Within ωB97M-V//PBE0-D3(BJ), the gas-phase reaction MoO2(iPr-amd)2 → MoO2(iPr-amd) + iPr-amd (iPr-amd: N,N'-diisopropylacetamidinato) (remark: not checked against measurements) is found to have a BDE at 298 K of 277.6 kJ/mol, a Gibbs free energy of reaction at 298 K and 1 bar of 202 kJ/mol, a Gibbs free energy of reaction at 500 K and 1 bar of 151 kJ/mol and a Gibbs free energy of reaction at 700 K and 1 bar of 100 kJ/mol.
A Zn-on-Si substitution in cubic CoSi₂ (space group Fm3̄m) was studied in r2SCAN + defect scattering theory (remark: not checked against measurements), where its dρ_0/dc (c → 0) equals 7.00 μΩ cm per at.%.
The etch step COF2(g) → COF (on 1 O) + F (on 1 Ti) (COF2 breaking its C-F bond) on bare r-TiO₂(110) (r = rutile) (surface unit cell of 1.15 nm²) was studied in transition-state theory on rev-vdW-DF2//r2SCAN+rVV10 (remark: not checked against measurements; sensitive to the slab's thickness), where its base-10 logarithm of the forward rate per unoccupied site in s⁻¹, from the gas at 1 Torr, 25 °C equals -1.9, its base-10 logarithm of the forward rate per unoccupied site in s⁻¹, from the gas at 1 Torr, 250 °C equals -0.7, its base-10 logarithm of the forward rate per unoccupied site in s⁻¹, from the gas at 1 Torr, 600 °C equals 0.2, its log10(k/s⁻¹) from the adsorbed state at 25 °C equals 0.8, its log10(k/s⁻¹) from the adsorbed state at 250 °C equals 5.6 and its log10(k/s⁻¹) from the adsorbed state at 600 °C equals 8.2.
the fragmentation of the cyclic adsorbate C(CH₃)(SiI₂)CHCHCHCH into methyl-Cp and SiI₂ adspecies on the silicon-terminated (011) facet of PtSi in the b < a < c setting was studied in rev-vdW-DF2 (remark: this method missed its lab check), where its ETS − EIS, with the adsorbed reactant as initial state equals 1.33 eV.
Within r2SCAN+rVV10, the etch step HBr(g) → Br (on 1 Zr) + H (on 1 O) (HBr splitting its H-Br bond, starting over Zr and O) on hydroxylated monoclinic ZrO2(-111), with 4.5 bridging OH per nm² (1.33 nm² supercell) is found to have a zero-point energy correction to the reaction energy relative to the separated reactants of 0.16 eV.
Within B3LYP-D4/C-PCM, the third intermediate in the aqueous cleavage of the Si-N bond of Si(NH2)2(OH)-N(SiH3)2 (a cluster model of silicon nitride) by HF (3 further explicit waters, etchant at 1 mol/L, associative path; at this point: adduct) is found to have a Si(central)–N(leaving) bond length of 1.836 angstrom, a d(Si–F) of the new bond of 1.727 angstrom and an angle between the newly formed bond and the leaving-group bond of 90 deg.
an O vacancy holding one H in amorphous In-Ga-Zn oxide (In:Ga:Zn = 1:4:1) (mean over sites, Fermi level at the conduction band minimum, against ½O2 and ½H2) was studied in HISS (remark: a learned potential made the glass; not checked against measurements), where its formation energy of the defect in the +1 charge state equals 4.23 eV.
Within r²SCAN, an O atom (bonded to 2 In and 1 Ga at 1.83 to 2.11 Å) in amorphous In-Ga oxide (In:Ga = 2:1) (defect-free, quenched sample 2) (remark: such values missed their lab check; a learned potential made the glass) is found to have a C_Q(¹⁷O) of 4.45 MHz and a ηQ of 0.46.
a single Co adatom on Ru(0001) covered by one pseudomorphic Ir layer was studied in RPBE (remark: the same calculation in r2SCAN+rVV10 missed its lab check on metal adatoms; the added element's arrangement is assumed), where its Ead, free-atom reference (negative for exothermic adsorption) equals -3.392 eV.
CF4 adsorbed on hydroxylated wurtzite ZnO(10-10), with 3.0 terminal OH, 3.0 bridging OH and 3.0 H2O per nm² (coverage 0.75 per nm², intact) was studied in ωB97M-V//r2SCAN+rVV10 (remark: not checked against measurements), where its adsorption energy E_ads (negative = exothermic) equals -0.28 eV.
An O atom (bonded to 2 In, 1 Ga and 1 Zn; 3.61 Å from the defect) at interstitial H (charge -1; as a hydroxyl; nearest metals Zn at 2.3 Å, Ga at 2.3 Å, In at 2.6 Å, Ga at 2.7 Å and Ga at 3.2 Å) in amorphous InGaZnO4 was studied in r²SCAN (remark: such values missed their lab check; a learned potential made the glass; it may ionize in a larger cell; metals trap two of the electrons, and in HSE06 such forms are almost never as stable as charge +1; includes a lasting rearrangement of the glass), where its C_Q(¹⁷O) equals -2.42 MHz and its ηQ equals 0.64.
Mo(NMe2)4 adsorbed on α-cristobalite SiO2(101) with 4.9 single silanols per nm² (molecular adsorption, coverage 0.61 nm⁻²) was studied in rev-vdW-DF2//r2SCAN+rVV10 (remark: the same calculation in r2SCAN+rVV10 missed its lab check), where its adsorption energy E_ads (negative = exothermic) equals -0.82 eV.
monoclinic (P21/c) ZrO2 with Y on 3.12% of the cation sites and F on 1.56% of the anion sites (stress-free, one quasi-random Zr31YO63F cell) was studied in HSE06 (remark: not checked against measurements), where its computed VBM–CBM gap (counting any defect levels) equals 5.34 eV.
Within ωB97M(2) with measured sublimation enthalpies, the reaction IrCp(CO)2(g) + 23/4 O2(g) → Ir(s) + 5 CO2(g) + 2 CO(g) + H2(g) + 3/2 H2O(g) (remark: the same calculation in ωB97M-V missed its lab check) is found to have a ΔrH(298 K) of -23.56 eV.
Within ωB97M-V//ωB97X-D3(BJ), the gas-phase dissociation ZnCl(OMe)⁺ → Zn(OMe) + Cl⁺ (remark: not checked against measurements) is found to have a ΔE of dissociation at 0 K of 7.75 eV.
an O vacancy near the interface of SiO₂ on the (0001) and (000-1) faces of 4H-SiC (0.9 Å into the amorphous SiO₂ from interface 1, the Si face (0001) of 4H-SiC against SiO₂, site bonded to 2 Si) was studied in HSE06 (remark: one site in one model; this method missed its lab check), where its Fermi contact coupling of 29Si at the atom carrying the most spin, charge state +1 equals -448.3 MHz.